Computed values

## bare Ru(0001), reaction [C9H22NO3Si]* + Ru(tmm)(CO)3 → [C9H22NO3Si]Ru(tmm)(CO)2* + CO (Ru(tmm)(CO)3 = tricarbonyl(trimethylenemethane)ruthenium) at a full inhibitor layer of (3-aminopropyl)triethoxysilane (bound by APTES → SiC9H22NO3* + ½ H2; 1.3 per nm²), 1.57 nm² cell, gas at 10 Pa
transition-state theory on rev-vdW-DF2//r2SCAN+rVV10 results
remark: not checked against measurements; from a constrained structure, not a true saddle; with estimated vibrations
log10 of the first-order rate constant for reaction of the adsorbed species, in s⁻¹, at 250 °C: -9.8

## bare W(110) surface, reaction HfCp(NMe2)3 → C11H22HfN3* + H* (by C-H scission; HfCp(NMe2)3 = (cyclopentadienyl)tris(dimethylamido)hafnium) at a full inhibitor layer of ethanethiol (bound by EtSH → C2H5S* + ½ H2; 6.1 per nm²), 1.48 nm² slab cell, gas phase at 10 Pa
transition-state theory on rev-vdW-DF2//r2SCAN+rVV10 results
remark: not checked against measurements; an unconfirmed saddle; with estimated vibrations
log10 of the first-order rate constant for reaction of the adsorbed species, in s⁻¹, at 250 °C: -19.1

## amorphous HfO2 with 6.7 OH per nm², reaction [C7H5O2]* + HfCl4 → Cl* + [C7H5O2]HfCl3* at a full inhibitor layer of benzoic acid (bound by PhCOOH + OH* → C7H5O2* + H2O; 5.0 per nm²), less one molecule per cell,, 1.19 nm² cell, gas at 10 Pa
transition-state theory on optB88-vdW//r2SCAN+rVV10 results
remark: not checked against measurements; an unconfirmed saddle; one patch of a glass that a learned potential made; with estimated vibrations
log10 of the first-order rate constant for reaction of the adsorbed species, in s⁻¹, at 250 °C: 7.0

## bare Cu(111) surface, reaction Ru(tmm)(CO)3 → Ru(tmm)(CO)2* + CO* (Ru(tmm)(CO)3 = tricarbonyl(trimethylenemethane)ruthenium) at a full inhibitor layer of hexafluoroacetylacetone (enol) (bound by Hhfac → C5HO2F6* + ½ H2; 2.7 per nm²), 1.48 nm² slab cell, gas phase at 10 Pa
transition-state theory on rev-vdW-DF2//r2SCAN+rVV10 results
remark: not checked against measurements; a higher saddle may lie on the way; from a constrained structure, not a true saddle; the inhibitors move aside, over an unknown barrier; with estimated vibrations
log10 of the first-order rate constant for reaction of the adsorbed species, in s⁻¹, at 250 °C: -10.1
base-10 logarithm of the per-site forward rate in s⁻¹ at 250 °C, assuming no reverse reaction: -21.6

## amorphous Ta2O5 with 4.7 OH per nm², reaction Ru(tmm)(CO)3 → Ru(tmm)(CO)2* + CO (Ru(tmm)(CO)3 = tricarbonyl(trimethylenemethane)ruthenium) at a full inhibitor layer of butylphosphonic acid (bound by BuPO3H2 + OH* → PC4H10O3* + H2O; 4.7 per nm²), 1.27 nm² cell, gas at 10 Pa
transition-state theory on r2SCAN+rVV10 results
remark: not checked against measurements; a structure isn't fully relaxed; from a constrained structure, not a true saddle; one patch of a glass that a learned potential made; other bonds change too; the inhibitors move aside, over an unknown barrier; the slab has a lower form; with estimated vibrations
log10 of the first-order rate constant for reaction of the adsorbed species, in s⁻¹, at 250 °C: -80.9

## product state of O-H* + Ru(C₆H₆)(chd) → O-Ru(C₆H₆)(chd·H)* on a-TiO₂ at 4.1 OH nm⁻², reaction Ru(C6H6)(chd·H)* + H2 → RuH(C6H6)(chd·H)* + H* (with that H on an atom that held the fragment), 1.46 nm² slab cell, gas phase at 10 Pa
transition-state theory on HSE06-D3(BJ)//r2SCAN+rVV10 results
remark: not checked against measurements; a lower path may exist; one patch of a glass that a learned potential made; with estimated vibrations
log10 of the first-order rate constant for reaction of the adsorbed species, in s⁻¹, at 250 °C: 2.3

## non-crystalline SiO₂ (OH coverage 4.1 nm⁻²) carrying the adduct of O-H* + Ru(cymene)(chd) → O-Ru(cymene)(chd·H)*, reaction Ru(cymene)(chd·H)* + H2 → RuH(cymene)* + chd·H2, 1.45 nm² slab cell, gas phase at 10 Pa
transition-state theory on ωB97M-V//r2SCAN+rVV10 results
remark: not checked against measurements; a higher saddle may lie on the way; a lower path may exist; a structure isn't fully relaxed; one patch of a glass that a learned potential made; the precursor's own reaction is doubtful; the slab has a lower form; with estimated vibrations
log10 of the first-order rate constant for reaction of the adsorbed species, in s⁻¹, at 250 °C: -4.7

## β-Si3N4(0001) with 6.0 OH and 6.0 NH per nm², carrying the product of O-H* + Ru(PhEt)(Et-chd) → O-Ru(PhEt)(Et-chd·H)*, reaction Ru(PhEt)(Et-chd·H)* + H2 → RuH(PhEt)(Et-chd·H)* + H* (with that H on an atom that held the fragment), 1.50 nm² slab cell, gas phase at 10 Pa
transition-state theory on HSE06-D3(BJ)//r2SCAN+rVV10 results
remark: not checked against measurements; a lower path may exist; the slab has a lower form; with estimated vibrations
log10 of the first-order rate constant for reaction of the adsorbed species, in s⁻¹, at 250 °C: 2.5

## bare Mo(110) surface, reaction [C5H7O2]* + Ru(tmm)(CO)3 → [C5H7O2]Ru(tmm)(CO)2* + CO (Ru(tmm)(CO)3 = tricarbonyl(trimethylenemethane)ruthenium) at a full inhibitor layer of acetylacetone (enol) (bound by Hacac → C5H7O2* + ½ H2; 3.3 per nm²), less one molecule per cell,, 1.54 nm² slab cell, gas phase at 10 Pa
transition-state theory on rev-vdW-DF2//r2SCAN+rVV10 results
remark: not checked against measurements; from a constrained structure, not a true saddle; the constraint may raise the top; with estimated vibrations
log10 of the first-order rate constant for reaction of the adsorbed species, in s⁻¹, at 250 °C: 0.4

## a-Al₂O₃ slab with 7.2 surface OH per nm², reaction O-[C3H9Si]* + WOCl4 → O-WCl4(O[C3H9Si])* at a full inhibitor layer of (dimethylamino)trimethylsilane (bound by SiMe3(NMe2) + H* → SiC3H9* + C2H7N; 2.7 per nm²), 1.11 nm² slab cell, gas phase at 10 Pa
transition-state theory on optB88-vdW//r2SCAN+rVV10 results
remark: not checked against measurements; one patch of a glass that a learned potential made; the slab has a lower form; with estimated vibrations
log10 of the first-order rate constant for reaction of the adsorbed species, in s⁻¹, at 400 °C: 0.3

## bare (100) face of TiN, reaction C4H10N* + H2 → BuNH2 + H* at a full inhibitor layer of butylamine (bound by BuNH2 → C4H10N* + ½ H2; 5.6 per nm²), 1.78 nm² slab cell, gas phase at 10 Pa
transition-state theory on optB88-vdW//r2SCAN+rVV10 results
remark: r2SCAN+rVV10 missed its lab check on layers' densities and losses; with estimated vibrations
log10 of the first-order rate constant for reaction of the adsorbed species, in s⁻¹, at 250 °C: 9.5

## wurtzite CoO(0001) with 5.7 bridging OH per nm² (a model of cobalt's native oxide), reaction O-[C6H11]* + MoO2Cl2 → O-MoOCl2(O[C6H11])* at a full inhibitor layer of 3-hexyne (bound by hexyne + H* → C6H11*; 2.8 per nm²), 1.40 nm² cell, gas at 10 Pa
transition-state theory on rev-vdW-DF2//r2SCAN+rVV10 results
remark: not checked against measurements; an unconfirmed saddle; its electronic state is in doubt; this method nearly closes the oxide's gap; with estimated vibrations
log10 of the first-order rate constant for reaction of the adsorbed species, in s⁻¹, at 400 °C: 3.1

## Si₀.₅Ge₀.₅(100)(2×1) at 1 ML H coverage (one H on each dimer atom), reaction Si-H* + MoO2Cl2 → Si-Cl* + MoHO2Cl, 1.22 nm² slab cell, gas phase at 10 Pa
transition-state theory on optB88-vdW//r2SCAN+rVV10 results
remark: r2SCAN+rVV10 missed its lab check on sticking probabilities; one random arrangement of the alloy; with estimated vibrations
log10 of the first-order rate constant for reaction of the adsorbed species, in s⁻¹, at 250 °C: 3.6

## bare (110) face of NiAl, reaction Hf(NMe2)4 → C8H23HfN4* + H* (by C-H scission; Hf(NMe2)4 = tetrakis(dimethylamido)hafnium) at a full inhibitor layer of butanethiol (bound by BuSH → C4H9S* + ½ H2; 6.5 per nm²), 0.92 nm² slab cell, gas phase at 10 Pa
transition-state theory on rev-vdW-DF2//r2SCAN+rVV10 results
remark: not checked against measurements; a surface atom is drawn up, over an unknown barrier; crowded by its periodic images; from a constrained structure, not a true saddle; the inhibitors move aside, over an unknown barrier; with estimated vibrations
log10 of the first-order rate constant for reaction of the adsorbed species, in s⁻¹, at 250 °C: -56.7

## Ge(100)-(2×1), with one H on each dimer atom, reaction Ru(tmm)(CO)3 → Ru(tmm)(CO)2* + CO (Ru(tmm)(CO)3 = tricarbonyl(trimethylenemethane)ruthenium), 1.28 nm² cell, gas at 10 Pa
transition-state theory on ωB97M-V//r2SCAN+rVV10 results
remark: r2SCAN+rVV10 missed its lab check on sticking probabilities; with estimated vibrations
log10 of the first-order rate constant for reaction of the adsorbed species, in s⁻¹, at 250 °C: -1.2

## H-terminated Si(100)-(2×1), one H per surface dimer atom, reaction Si-H* + Mo(NtBu)2(NMe2)2 → Si-NMe2* + MoH(NtBu)2(NMe2) (Mo(NtBu)2(NMe2)2 = bis(tert-butylimido)bis(dimethylamido)molybdenum), 2.36 nm² slab cell, gas phase at 10 Pa
transition-state theory on HSE06-D3(BJ)//r2SCAN+rVV10 results
remark: r2SCAN+rVV10 missed its lab check on sticking probabilities; a lower path may exist; with estimated vibrations
log10 of the first-order rate constant for reaction of the adsorbed species, in s⁻¹, at 250 °C: 4.7

## hydroxylated hexagonal La2O3(0001), with 10.0 OH per nm², reaction [C4H9S]* + Ru(tmm)(CO)3 → [C4H9S]Ru(tmm)(CO)2* + CO (Ru(tmm)(CO)3 = tricarbonyl(trimethylenemethane)ruthenium) at a full inhibitor layer of butanethiol (bound by BuSH + OH* → C4H9S* + H2O; 5.8 per nm²), 1.20 nm² cell, gas at 10 Pa
transition-state theory on optB88-vdW//r2SCAN+rVV10 results
remark: not checked against measurements; from a constrained structure, not a true saddle; the slab has a lower form; the surface has many forms, and lower ones may exist; with estimated vibrations
log10 of the first-order rate constant for reaction of the adsorbed species, in s⁻¹, at 250 °C: -48.2

## disordered RuO2 layer on Ru(0001), with 3.8 OH per nm² (a model of ruthenium's native oxide), reaction O-H* + Ru(chd)(CO)3 → O-Ru(CO)3(chd·H)* (Ru(chd)(CO)3 = tricarbonyl(1,3-cyclohexadiene)ruthenium), 1.57 nm² cell, gas at 10 Pa
transition-state theory on optB88-vdW//r2SCAN+rVV10 results
remark: r2SCAN+rVV10 missed its lab check on sticking probabilities; a lower, reacted state exists; its electronic state is in doubt; one patch of a glass that a learned potential made; other bonds change too; with estimated vibrations
log10 of the first-order rate constant for reaction of the adsorbed species, in s⁻¹, at 250 °C: 0.0

## bare NiSi(010), in the setting Pnma, whose b is the shortest axis, reaction Ru(EtCp)2 → C14H17Ru* + H* (by C-H scission; Ru(EtCp)2 = bis(ethylcyclopentadienyl)ruthenium) at a full inhibitor layer of aniline (bound by aniline → C6H6N* + H*; 2.7 per nm²), less one molecule per cell,, 1.13 nm² cell, gas at 10 Pa
transition-state theory on rev-vdW-DF2//r2SCAN+rVV10 results
remark: not checked against measurements; crowded by its periodic images; the slab has a lower form; with estimated vibrations
log10 of the first-order rate constant for reaction of the adsorbed species, in s⁻¹, at 250 °C: 1.7

## hydroxylated monoclinic ZrO2(-111), with 4.5 bridging OH per nm², carrying the product of O-H* + MoOF4 → O-MoOF3* + HF, reaction MoOF3* + H2 → MoHF3(OH)*, 1.33 nm² cell, gas at 10 Pa
transition-state theory on rev-vdW-DF2//r2SCAN+rVV10 results
remark: not checked against measurements; includes a rearrangement of the surface; with estimated vibrations
log10 of the first-order rate constant for reaction of the adsorbed species, in s⁻¹, at 250 °C: -1.6